At the PBE0 level, Al3InAs4 (space group P-43m) (remark: doubtful: it includes the strain energy of another functional's geometry) shows an excess enthalpy over a mechanical mixture of F-43m InAs and F-43m AlAs of 10.69 meV per atom.